crystal; system; theory; remark; dissociation energy at 0 K [eV]
gas-phase dissociation MgCp2(OH2)⁻ (rearranged) → MgCp2⁻ + H2O; -; ωB97M-V//ωB97X-D3(BJ); "not checked against measurements; more diffuse functions might bind the anion more"; 0.68
gas-phase dissociation AsMe2(OtBu)⁻ → AsMe2 + OtBu⁻; -; ωB97M-V//ωB97X-D3(BJ); "not checked against measurements; the ion is at best metastable"; 0.71
gas-phase dissociation InCl2(hfac)⁻ → InCl(hfac)⁻ + Cl; hfac: hexafluoroacetylacetonato; ωB97M-V//ωB97X-D3(BJ); not checked against measurements; 2.96
gas-phase dissociation CoCp(NMe3)⁻ (in loosely held pieces) → Co(NMe3)⁻ (as loosely held pieces) + Cp; -; ωB97M-V//ωB97X-D3(BJ); "not checked against measurements; the ion is at best metastable; a dipole-bound anion wouldn't show in this basis"; 2.70
gas-phase dissociation SbMe2(tBu)⁺ → SbMe2 + tBu⁺; -; ωB97M-V//ωB97X-D3(BJ); not checked against measurements; 1.21
gas-phase dissociation MoCl(NCMe)⁻ (rearranged) → MoCl⁻ + MeCN; NCMe: acetonitrile; ωB97M-V//ωB97X-D3(BJ); "not checked against measurements; the ion may have a lower form; a ground state's spin is unsure"; 1.70
gas-phase dissociation GaCl2(hfac)⁻ → GaCl2 + hfac⁻; hfac: hexafluoroacetylacetonato; ωB97M-V//ωB97X-D3(BJ); not checked against measurements; 3.11
the gas-phase dissociation LaCl2(NHtBu)⁻ → LaCl2 + NHtBu⁻; -; ωB97M-V//ωB97X-D3(BJ); not checked against measurements; 4.22
gas-phase dissociation WCl5(NHtBu)⁻ → WCl4(NHtBu) + Cl⁻; -; ωB97M-V//ωB97X-D3(BJ); "not checked against measurements; far from the other functionals"; 2.15
gas-phase dissociation Zr(NHtBu)(OMe)3⁻ → Zr(OMe)3⁻ + NHtBu; -; ωB97M-V//ωB97X-D3(BJ); "not checked against measurements; the ion is at best metastable"; 3.26
the gas-phase dissociation SeH(OSiMe3)⁺ → SeH + OSiMe3⁺ (rearranged); -; ωB97M-V//ωB97X-D3(BJ); not checked against measurements; 0.34
the gas-phase dissociation BPhCl2⁻ → BPhCl⁻ + Cl; -; ωB97M-V//ωB97X-D3(BJ); "not checked against measurements; a ground state's spin is unsure"; 5.16